Gd2 I4 S2 Sn1 (space group C2/m); r2SCAN+rVV10; theoretical VBM–CBM gap 2.21 eV
CoSCl (space group Pmmn); r2SCAN+rVV10; volume per atom 17.6 Å^3/atom
Ba3 Pb5 S8 (space group R-3m); r2SCAN+rVV10; formation energy -1.32 eV atom⁻¹
Li2 Na3 O6 Re1 (space group C2/m); an optimally tuned hybrid (PBE-based); tuned fraction of short-range exact exchange 22.1 %; quadratic spread of the Wannier function used to tune the functional 2.89 Å²
thallium gallium disulfide (TlGaS2) (space group C2/c); a calculation of effective masses (r2SCAN on HSE06's structure, without spin-orbit coupling); smallest principal effective mass of holes 0.56 mₑ; mh* along the heaviest direction 1.89 mₑ; vertical energy spacing from the valence band edge to the next band below 0.92 eV; minimum energy separation to the next conduction band for states near the CBM 1.27 eV; smallest separation ΔE_min to the next band for near-edge hole states 0.54 eV
Li2IrSb (space group F-43m); r2SCAN+rVV10; formation energy -0.46 eV atom⁻¹
Ge1 O6 Si2 (space group C2); r2SCAN meta-GGA; formation energy -2.59 eV atom⁻¹
hexagonal ErGaO3, temperature: 300; Boltzmann equation in r2SCAN; lattice thermal conductivity (κxx + κyy + κzz)/3 at 300 K in r2SCAN 14.36 W/m·K; lattice thermal conductivity along the least conductive direction at 300 K (BTE, r2SCAN) 13.37 W/m·K; anisotropy factor κ_lat(max)/κ_lat(min) at T = 300 K from the BTE with the r2SCAN meta-GGA 1.22; mean relative phonon linewidth at 300 K (r2SCAN) 2.1 %; proportion of κL due to wave-like phonon tunnelling at 300 K (Boltzmann equation, r2SCAN) 4 %
Ba1 Cd2 Pd2 (space group I4/mmm); r2SCAN meta-GGA; volume per atom 24.0 Å^3/atom
Ba1 Cd3 Li1 P3 (space group R3m); r2SCAN+rVV10; magnetic moment per atom 0.00 μ_B/atom
scandium digermanide (ScGe2) (space group Cmcm); r2SCAN meta-GGA; flat-surface solar absorptance 37 %; Q_LSP (−ε′/ε″) at 555 nm 0.24; optical reflectance for 555 nm light 58 %; T_vis (daylight, 10 nm thick film) 26 %; ΔR between polarizations at 555 nm 11 points
KH4ClF4 (space group P4/nbm); the Bethe-Salpeter equation (on r2SCAN's bands); total oscillator strength per unit volume of the lowest-energy bright exciton 2.73 per nm³; energy of the lowest singlet exciton relative to the lowest triplet 291.0 meV; polarization-maximized oscillator strength of the lowest bright excitonic transition 4.1 per nm³; lowest singlet exciton binding energy from the Bethe–Salpeter equation 2.017 eV; energy of the first bright exciton relative to the lowest singlet exciton 0.000 meV; E(first non-dark singlet) − E(S1) 0.000 meV